Relaxed structures from a DFT study of the ligand transfer F* + AlCl(CH3)2 → CH3* + AlFCl(CH3), which hands CH3 to a top Mg atom (originally bonded to 5 F) on MgF2(110)

They can include metastable forms and reference structures, such as a clean host or a free molecule. Learned potentials proposed many of the starting structures, and made any amorphous part.

A slab (AlC2ClF96H6Mg48), relaxed in r2SCAN+rVV10 with the first 40 atoms held:
154
Lattice="13.0206 0 0 6.5103 12.1487 0 0 0 25" pbc="T T F"
F 0.002 -0.001 6
F 6.512 -0.001 6
F 6.512 3.036 6
F 13.023 3.036 6
F 6.512 6.074 6
F 13.022 6.073 6
F 6.512 9.111 6
F 13.022 9.111 6
Mg 6.51 1.518 7.135
Mg 13.02 1.518 7.135
Mg 6.51 4.555 7.135
Mg 13.02 4.555 7.135
Mg 6.51 7.592 7.135
Mg 13.02 7.592 7.135
Mg 6.51 10.629 7.135
Mg 13.02 10.629 7.135
F 2.028 1.517 7.167
F 4.482 1.518 7.162
F 8.538 1.517 7.167
F 10.992 1.518 7.162
F 4.481 4.555 7.162
F 8.538 4.554 7.167
F 10.992 4.554 7.162
F 15.048 4.555 7.167
F 4.481 7.592 7.162
F 8.538 7.591 7.167
F 10.992 7.591 7.162
F 15.048 7.592 7.167
F 8.538 10.629 7.167
F 10.992 10.629 7.162
F 15.048 10.629 7.167
F 17.503 10.629 7.162
Mg 3.255 -0.001 7.346
Mg 9.765 -0.001 7.346
Mg 3.255 3.036 7.346
Mg 9.765 3.036 7.346
Mg 3.255 6.074 7.346
Mg 9.765 6.073 7.346
Mg 9.765 9.11 7.346
Mg 16.275 9.111 7.346
F 6.508 0.005 8.544
F 13.017 -0.001 8.548
F 13.016 3.036 8.55
F 6.508 6.068 8.544
F 13.017 6.073 8.549
F 6.505 9.11 8.546
F 13.015 9.111 8.547
F 6.506 3.036 8.553
F 3.269 0.016 9.262
F 9.763 -0.001 9.26
F 3.272 3.036 9.275
F 9.762 3.036 9.259
F 3.269 6.057 9.263
F 9.763 6.073 9.26
F 9.772 9.108 9.256
F 16.282 9.112 9.257
Mg 0.005 0.001 10.531
F 1.299 1.519 10.534
F 7.809 1.522 10.536
Mg 9.769 1.516 10.53
F 11.72 1.516 10.529
Mg 6.514 3.036 10.53
Mg 13.023 3.036 10.533
F 7.809 4.551 10.535
Mg 9.768 4.556 10.53
F 11.72 4.556 10.529
F 14.32 4.554 10.534
Mg 6.514 6.082 10.509
Mg 13.025 6.071 10.532
F 5.216 7.596 10.526
F 7.812 7.599 10.513
Mg 9.767 7.592 10.535
F 11.721 7.588 10.533
F 14.32 7.592 10.518
Mg 16.277 7.59 10.523
Mg 6.511 9.116 10.528
Mg 13.022 9.105 10.528
F 7.81 10.629 10.517
Mg 9.767 10.631 10.521
F 11.727 10.626 10.527
F 14.323 10.622 10.512
Mg 16.277 10.629 10.535
F 18.231 10.633 10.532
Mg 13.025 12.139 10.51
Mg 3.257 1.53 10.579
F 5.226 1.521 10.571
Mg 3.257 4.543 10.576
F 5.225 4.551 10.569
F 9.745 0.004 11.814
F 9.757 3.036 11.806
F 9.746 6.068 11.813
F 16.276 6.097 11.802
F 9.765 9.111 11.803
F 16.275 9.11 11.805
F 9.764 12.122 11.8
F 3.255 3.039 11.864
F 12.991 3.037 12.508
F 6.56 6.101 12.483
F 13.017 6.083 12.51
F 6.519 9.116 12.511
F 13.031 9.106 12.512
F 13.079 12.119 12.485
F 19.523 12.137 12.509
F 6.577 3.038 12.567
Mg 3.258 0.003 13.714
Mg 9.813 3.036 13.713
Mg 3.257 6.069 13.715
Mg 9.762 6.076 13.728
Mg 9.776 9.117 13.717
Mg 16.286 9.105 13.719
Mg 16.272 12.146 13.729
F 2.021 1.488 13.829
F 4.538 1.486 13.764
Mg 6.516 1.469 13.83
F 4.534 4.586 13.791
Mg 6.516 4.607 13.829
F 15.044 4.582 13.843
F 10.993 1.502 13.891
Mg 13.038 1.515 13.922
F 8.531 1.554 13.948
Mg 3.257 3.033 13.864
F 8.532 4.518 13.944
F 10.993 4.571 13.892
Mg 13.039 4.557 13.927
F 4.496 7.586 13.893
Mg 6.519 7.615 13.92
F 8.544 7.599 13.906
F 10.994 7.593 13.893
Mg 13.025 7.584 13.931
F 15.056 7.596 13.907
Mg 6.516 10.638 13.933
F 8.546 10.626 13.907
F 11.007 10.634 13.891
Mg 13.029 10.608 13.921
F 15.054 10.624 13.913
F 17.504 10.628 13.893
F 6.532 0.012 15.021
F 13 3.035 15.049
F 6.549 6.064 15.018
F 13.01 0.003 15.064
F 13.008 6.071 15.065
F 6.505 9.117 15.066
F 13.015 9.105 15.065
F 6.376 3.041 15.173
Cl 3.474 2.963 16.311
Al 5.668 3.053 16.89
H 5.516 5.617 17.233
H 5.802 0.496 17.284
C 6.022 4.776 17.708
H 7.088 5.021 17.72
H 7.266 1.291 17.829
C 6.179 1.398 17.764
H 5.808 1.412 18.794
H 5.697 4.739 18.753

A slab (CF95H3Mg48), relaxed in r2SCAN+rVV10 with the first 40 atoms held:
147
Lattice="13.0206 0 0 6.5103 12.1487 0 0 0 25" pbc="T T F"
F 0.002 -0.001 6
F 6.512 -0.001 6
F 6.512 3.036 6
F 13.023 3.036 6
F 6.512 6.074 6
F 13.022 6.073 6
F 6.512 9.111 6
F 13.022 9.111 6
Mg 6.51 1.518 7.135
Mg 13.02 1.518 7.135
Mg 6.51 4.555 7.135
Mg 13.02 4.555 7.135
Mg 6.51 7.592 7.135
Mg 13.02 7.592 7.135
Mg 6.51 10.629 7.135
Mg 13.02 10.629 7.135
F 2.028 1.517 7.167
F 4.482 1.518 7.162
F 8.538 1.517 7.167
F 10.992 1.518 7.162
F 4.481 4.555 7.162
F 8.538 4.554 7.167
F 10.992 4.554 7.162
F 15.048 4.555 7.167
F 4.481 7.592 7.162
F 8.538 7.591 7.167
F 10.992 7.591 7.162
F 15.048 7.592 7.167
F 8.538 10.629 7.167
F 10.992 10.629 7.162
F 15.048 10.629 7.167
F 17.503 10.629 7.162
Mg 3.255 -0.001 7.346
Mg 9.765 -0.001 7.346
Mg 3.255 3.036 7.346
Mg 9.765 3.036 7.346
Mg 3.255 6.074 7.346
Mg 9.765 6.073 7.346
Mg 9.765 9.11 7.346
Mg 16.275 9.111 7.346
F 6.514 3.044 8.543
F 13.015 3.056 8.528
F 6.507 6.081 8.546
F 6.509 9.099 8.546
F 13.017 9.086 8.532
F 6.506 12.142 8.541
F 13.025 12.147 8.541
F 13.022 6.081 8.552
F 3.253 0.026 9.279
F 3.234 3.022 9.287
F 9.784 3.045 9.26
F 9.796 6.086 9.261
F 16.241 6.066 9.266
F 9.786 9.107 9.263
F 16.255 9.091 9.262
F 16.274 12.144 9.256
Mg 6.512 0.014 10.522
F 1.284 1.504 10.523
F 5.222 1.531 10.541
F 7.82 1.533 10.506
Mg 9.766 1.515 10.534
F 11.712 1.497 10.469
Mg 6.51 3.048 10.52
Mg 13.015 3.005 10.465
F 5.215 4.571 10.524
F 7.822 4.577 10.497
Mg 9.765 4.558 10.526
F 11.729 4.579 10.547
Mg 6.51 6.074 10.527
Mg 13.018 6.074 10.507
F 5.205 7.587 10.535
F 7.814 7.587 10.535
Mg 9.766 7.601 10.534
Mg 16.273 7.585 10.534
Mg 6.508 9.101 10.529
Mg 13.02 9.144 10.472
F 7.802 10.603 10.523
Mg 9.765 10.647 10.542
F 11.73 10.636 10.492
F 14.328 10.628 10.471
Mg 16.275 10.625 10.529
F 18.22 10.599 10.5
Mg 6.51 12.125 10.522
Mg 3.253 4.536 10.555
F 14.285 4.568 10.592
F 11.742 7.586 10.595
F 14.296 7.587 10.597
Mg 3.253 1.521 10.707
F 9.801 3.054 11.816
F 9.787 6.076 11.814
F 16.254 6.086 11.812
F 9.799 9.095 11.818
F 16.246 9.1 11.823
F 16.276 12.138 11.807
F 3.226 3.137 11.879
F 9.762 12.053 11.853
F 12.852 2.972 12.409
F 13.024 9.222 12.446
F 6.646 3.109 12.48
F 6.519 6.083 12.516
F 6.504 9.086 12.518
F 13.17 12.109 12.486
F 19.392 12.068 12.488
F 13.006 6.077 12.693
F 4.627 1.5 13.347
F 1.878 1.516 13.362
Mg 9.781 3.04 13.73
Mg 13.042 4.364 13.687
Mg 3.278 6.01 13.712
Mg 9.744 6.1 13.716
Mg 13.024 7.775 13.682
Mg 16.276 9.091 13.739
Mg 9.766 9.187 13.727
Mg 16.273 12.136 13.721
Mg 6.518 1.542 13.843
Mg 3.252 0.156 13.889
Mg 13.019 1.442 13.861
F 8.557 1.523 13.889
F 10.991 1.513 13.917
F 4.465 4.519 13.938
Mg 6.5 4.547 13.923
F 8.582 4.567 13.931
F 14.991 7.534 13.937
F 4.453 7.563 13.92
Mg 6.512 7.589 13.927
F 8.572 7.634 13.913
F 11.053 7.576 13.943
Mg 6.52 10.613 13.935
F 15.045 10.601 13.947
F 17.491 10.606 13.926
F 8.535 10.663 13.93
F 11.01 10.655 13.95
Mg 3.279 2.862 13.954
F 11.059 4.628 13.971
F 14.963 4.622 13.995
Mg 13.011 10.708 13.95
F 6.518 3.022 15.029
F 13.013 3.019 14.974
F 13.036 9.085 15.013
F 6.507 0.071 15.054
F 6.547 6.071 15.056
F 6.489 9.093 15.071
F 6.517 12.14 15.057
C 3.263 1.58 15.805
H 3.337 0.507 16.088
H 4.13 1.986 16.342
H 2.368 1.886 16.36
